| Formula | Symmetry | System | Functional | Remark | Result |
|---|---|---|---|---|---|
| a-InGaZnO (In:Ga:Zn = 1:1:4) | - | O atom (bonded to 2 In and 1 Zn at 1.88 to 2.06 Å), undefected host, quenched structure no. 3 | HSE06 on r2SCAN geometries | such values missed their lab check; a learned potential made the glass | quadrupole coupling C_Q of ¹⁷O 3.54 MHz |
| anatase TiO2 | I41/amd | Al on Ti's site next to a vacancy of O, charge +2, spin 1/2, about C1 symmetry, nucleus: Al with 5 O at 1.77 to 1.86 Å, part of the defect, 5.69 Å from the atom with the most spin | HSE06 | the defect's images may have set the spin's place; the isotropic part lacks core polarization | principal ²⁷Al hyperfine value (smallest in size) 0.01 MHz; principal ²⁷Al hyperfine value (middle in size) -0.24 MHz; principal ²⁷Al hyperfine value (largest in size) -0.25 MHz |